Computed values

| Compound | Symmetry | Theory | net magnetic moment μ [μB/atom] |
|---|---|---|---|
| Fe3Al2Sn | P-3m1 | PBEsol | 0.17 |